C14H18O4 (space group P21, monoclinic)
functional: r2SCAN+rVV10
⟨V_Bader⟩(C): 8.8 Å^3
⟨V_Bader⟩(H): 6.5 Å^3
⟨V_Bader⟩(O): 14.9 Å^3

Hf1 Mg1 Na2 S4 (space group P2/m, monoclinic)
functional: DFT (r2SCAN)
⟨V_Bader⟩(Na): 9.0 Å^3
⟨V_Bader⟩(Mg): 5.7 Å^3
⟨V_Bader⟩(Hf): 12.2 Å^3
⟨V_Bader⟩(S): 30.9 Å^3

Ga1 Mn1 Pd1 Zn1 (space group F-43m, cubic)
functional: DFT (r2SCAN)
⟨V_Bader⟩(Mn): 12.2 Å^3
⟨V_Bader⟩(Pd): 18.1 Å^3
⟨V_Bader⟩(Zn): 12.7 Å^3
⟨V_Bader⟩(Ga): 14.3 Å^3

La1 S6 Tm3 (space group P21/m, monoclinic)
functional: DFT (r2SCAN)
⟨V_Bader⟩(La): 20.4 Å^3
⟨V_Bader⟩(Tm): 14.5 Å^3
⟨V_Bader⟩(S): 28.1 Å^3

Lu1 Ni5 Sn1 (space group Pnma, orthorhombic)
functional: DFT (r2SCAN)
⟨V_Bader⟩(Lu): 13.6 Å^3
⟨V_Bader⟩(Ni): 12.8 Å^3
⟨V_Bader⟩(Sn): 18.1 Å^3

As12 Rh4 Sr1 (space group Im-3, cubic)
functional: DFT (r2SCAN)
⟨V_Bader⟩(Sr): 17.7 Å^3
⟨V_Bader⟩(Rh): 17.0 Å^3
⟨V_Bader⟩(As): 19.4 Å^3

vanadium metal (V) (space group Fddd, orthorhombic)
functional: DFT (r2SCAN)
⟨V_Bader⟩(V): 13.4 Å^3

Ni4 Sn1 Zr1 (space group F-43m, cubic)
functional: DFT (r2SCAN)
⟨V_Bader⟩(Zr): 13.1 Å^3
⟨V_Bader⟩(Ni): 12.5 Å^3
⟨V_Bader⟩(Sn): 18.0 Å^3

Mg1 O6 Os2 (space group P42/mnm, tetragonal)
functional: DFT (r2SCAN)
⟨V_Bader⟩(Mg): 4.6 Å^3
⟨V_Bader⟩(Os): 10.7 Å^3
⟨V_Bader⟩(O): 11.9 Å^3

Mn7 Zr5 (space group P-1, triclinic)
functional: DFT (r2SCAN)
⟨V_Bader⟩(Zr): 17.3 Å^3
⟨V_Bader⟩(Mn): 17.8 Å^3

Bi4 Ca2 Mg1 Zn1 (space group I-4m2, tetragonal)
functional: r2SCAN+rVV10
⟨V_Bader⟩(Ca): 15.7 Å^3
⟨V_Bader⟩(Mg): 7.3 Å^3
⟨V_Bader⟩(Zn): 21.4 Å^3
⟨V_Bader⟩(Bi): 41.5 Å^3

As4 Cd1 Ga4 S1 (space group R3m, rhombohedral)
functional: DFT (r2SCAN)
⟨V_Bader⟩(Cd): 21.4 Å^3
⟨V_Bader⟩(Ga): 16.5 Å^3
⟨V_Bader⟩(As): 29.2 Å^3
⟨V_Bader⟩(S): 27.7 Å^3

Mg1 Rb2 S6 U2 (space group C2/m, monoclinic)
functional: r2SCAN+rVV10
⟨V_Bader⟩(Rb): 28.3 Å^3
⟨V_Bader⟩(Mg): 6.2 Å^3
⟨V_Bader⟩(U): 19.5 Å^3
⟨V_Bader⟩(S): 33.1 Å^3

Be1 Cd1 Te2 (space group Pna21, orthorhombic)
functional: r2SCAN+rVV10
⟨V_Bader⟩(Cd): 23.5 Å^3
⟨V_Bader⟩(Be): 3.1 Å^3
⟨V_Bader⟩(Te): 42.3 Å^3

As2 Bi2 Ca3 Pd4 (space group P-3m1, trigonal)
functional: DFT (r2SCAN)
⟨V_Bader⟩(Ca): 13.4 Å^3
⟨V_Bader⟩(Pd): 23.5 Å^3
⟨V_Bader⟩(Bi): 28.2 Å^3
⟨V_Bader⟩(As): 25.3 Å^3

Ga2 Ru1 Y8 (space group C2/m, monoclinic)
functional: DFT (r2SCAN)
⟨V_Bader⟩(Y): 21.5 Å^3
⟨V_Bader⟩(Ru): 43.3 Å^3
⟨V_Bader⟩(Ga): 38.4 Å^3